DFT results

Within PBE, hafnium zirconium nitride (HfZr<sub>5</sub>N<sub>8</sub>) (I-4) is found to have an excess enthalpy over a mechanical mixture of I-43d Hf<sub>3</sub>N<sub>4</sub> and I-43d Zr<sub>3</sub>N<sub>4</sub> of 0.255 meV/atom.